RPBE + transition-state theory with a kT/h prefactor run on regular Si-O bond near the interface of SiO2 on the polar faces of 4H-SiC, 0.1 Å into the amorphous SiO2 from interface 1, the Si face, (0001), of 4H-SiC against SiO2, total charge 0, reaction: Si-O + H2 → Si-H + H-O (remark: one path at one site in one model; not checked against measurements) finished: zero-point-corrected log10 of the reverse reaction rate in s⁻¹ at 125 °C = 5.1, zero-point-corrected log10 of the reverse reaction rate in s⁻¹ at 400 °C = 8.6